harmonic transition-state theory on rev-vdW-DF2 gives the reaction N2H4* → 2 NH2* on Mo(321) precovered with 3.6 N(CH3)2 per nm² (1.11 nm² cell) (remark: this method missed its lab check on clean surfaces' barriers; any barrier to entering the layer is left out) a log10 of the reaction probability per collision from the gas (300 °C, if the layer doesn't block it) of 0.0. harmonic transition-state theory on rev-vdW-DF2 gives the reaction O2* → 2 O* on Ru(10-15) precovered with 2.2 tmm per nm² (1.35 nm² cell, tmm: trimethylenemethane) (remark: this method missed its lab check on clean surfaces' barriers; counts from the reactant's rearranged layer; the search may have missed a lower arrangement of the layer; any barrier to entering the layer is left out; no saddle was found on the path) a log10 of the reaction probability per collision from the gas (300 °C, if the layer doesn't block it) of 0.0.